| Formula | System | Functional | Remark | Initial-state O 1s binding-energy shift from the perfect crystal (mean over 2 atoms 3.3 Å from the defect's centre) [eV] | Initial-state O 1s binding-energy shift from the perfect crystal (one atom 3.4 Å from the defect's centre) [eV] | Initial-state O 1s binding-energy shift from the perfect crystal (one atom 3.7 Å from the defect's centre) [eV] | Initial-state O 1s binding-energy shift from the perfect crystal (one atom 4.7 Å from the defect's centre) [eV] |
|---|---|---|---|---|---|---|---|
| monoclinic hafnia | nitrogen-tantalum pair (N_O–Ta_Hf), q = 0, 4-fold coordinated O site, host O–Hf bond lengths 2.14–2.25 Å | DFT-r2SCAN | such values missed their lab check | -0.04 | -0.02 | -0.03 | -0.11 |